Simulation summary

## tetragonal PbTiO3(001) thin film (space group P4mm) with platinum (001) top and bottom electrodes shorted together, 17 cation planes thick, ending in TiO2, fcc Pt strained to fit the film, abrupt single-domain model, with Hf in place of all the outermost cations at its top interface, polarized away from the top interface
LDA on r2SCAN+rVV10 geometries results
remark: the same calculation in HSE06 missed its lab check; a band edge may be pinned at the Fermi level
electron Schottky barrier height with polarization pointing away from the interface: 0.38 eV
Schottky barrier for electrons ΦBn (P toward the contact): 0.29 eV
hole barrier Φh at the interface with negative bound polarization charge: 1.26 eV
hole barrier height for polarization directed toward the interface: 1.35 eV

## short-circuited NbN(111)/HfO2(001)/NbN(111) capacitor with a polar Pca2_1 film and N-terminated electrodes, 8 cation layers, rock-salt NbN strained to match the film, abrupt interfaces, single domain, polarization referenced to cubic fluorite
PBEsol with a finer k-mesh on r2SCAN+rVV10 geometries results
remark: the same calculation in HSE06 missed its lab check; an electrode reconstructed
electron Schottky barrier height with polarization pointing away from the interface: 2.75 eV
Schottky barrier for electrons ΦBn (P toward the contact): 3.67 eV
hole barrier Φh at the interface with negative bound polarization charge: 1.74 eV
hole barrier height for polarization directed toward the interface: 0.82 eV

## short-circuited capacitor of tetragonal P4mm PbTiO3(001) with Ir-terminated IrAl(001) electrodes, tFE = 17 cation layers, PbO-terminated, IrAl (CsCl type) strained to the FE lattice, sharp interfaces, single domain
PBEsol with a finer k-mesh on r2SCAN+rVV10 geometries results
remark: the same calculation in HSE06 missed its lab check; the electrode is strained by up to 8.3%; sensitive to the k-mesh
electron Schottky barrier height with polarization pointing away from the interface: 0.66 eV
Schottky barrier for electrons ΦBn (P toward the contact): 0.70 eV
hole barrier Φh at the interface with negative bound polarization charge: 1.02 eV
hole barrier height for polarization directed toward the interface: 0.99 eV

## short-circuited metal-insulator-metal stack (metal: Pt(111), insulator: wurtzite AlN(0001)), 16 cation layers, fcc platinum pseudomorphic to the film, single ferroelectric domain, abrupt junctions
TASK on r2SCAN+rVV10 geometries results
remark: the same calculation in HSE06 missed its lab check; an electrode reconstructed
electron Schottky barrier height with polarization pointing away from the interface: 4.39 eV
Schottky barrier for electrons ΦBn (P toward the contact): 4.40 eV
hole barrier Φh at the interface with negative bound polarization charge: 1.62 eV
hole barrier height for polarization directed toward the interface: 1.61 eV